First-principles data

Nb8Au (space group I4/mmm) by vdW-DF-C09 → density of states N(E) averaged over approximately EF ± 0.2 eV 0.903 states/eV per atom
MoN4Zr4 (space group No. 87), +1.5% isotropic strain within the (001) plane by DFT (PBEsol) → density of states N(E) averaged over approximately EF ± 0.2 eV 0.271 states/eV per atom, elastic strain energy 10.13 meV per atom, average in-plane stress (tensile positive) 8.464 GPa
OSc2Zn (space group No. 166) by HSE12 → average volume per atom 15.3 Å³/atom
Ti2Nb2CN (space group P3m1) by RPA@r²SCAN → ΔHf -0.86 eV/atom
Bi2GaIn (space group No. 40) by DFT (PBEsol) → ΔHf 0.07 eV/atom
I6K2Te (space group No. 148) by rVV10 → average volume per atom 42.1 Å³/atom
BaBiFSe2 (space group No. 129) by SCAN+rVV10 → photon energy at which the absorption coefficient reaches 10 μm⁻¹ 0.926 eV, reflectivity R(λ = 589 nm) 54.27 %, refractive index at 589 nm 2.432, absorption index k at 589 nm 3.081, refractive index at 193 nm 1.566, absorption index k at 193 nm 1.248
HfS3SeV (space group No. 6) by r²SCAN+rVV10 → cell parameter a 5.903 Å, unit-cell edge length b 3.488 Å, c-axis lattice parameter 6.050 Å, mass per unit volume 5.394 g/cm³, avg. NN distance rNN 2.445 Å, lattice angle β of the conventional cell 90.20 degrees
Mn4Fe2AlGa (space group Pmmm) by DFT (PBEsol) → ΔHf -0.07 eV/atom
GaNi2Pt (space group No. 119), at 5 GPa by r2SCAN meta-GGA → volumetric change -2.186 %
Fe2S6Te (space group No. 136) by rSCAN (remark: doubtful: it includes the strain energy of another functional's geometry) → ΔHf -0.06 eV/atom
HNbSSe (space group No. 160), -4.5% [11-20] uniaxial strain by r2SCAN meta-GGA (remark: doubtful) → electron band mass 0.66 m_e
Th3P4-type Sb4U3, +1.6% isotropic strain within the (111) plane by r2SCAN meta-GGA → maximum atom-resolved spin moment 2.251 μ_B [experiment: unstrained Sb4U3 (Th3P4 type, I-43d): ordered moment 1.72 μB (for U, U1-4 sites, net moment along [001])]
Y3Cu4Al2 (space group C2/m) by r2SCAN meta-GGA → ΔHf -0.38 eV/atom
C2CaFe2 (space group No. 139) by r²SCAN-L → density of states N(E) averaged over approximately EF ± 0.2 eV 0.549 states/eV per atom
Pd12Sc3Ti (space group No. 164) by SevenNet-0 (machine-learned potential) (remark: without LO-TO splitting) → maximum zone-center phonon frequency (no LO-TO splitting) 198 1/cm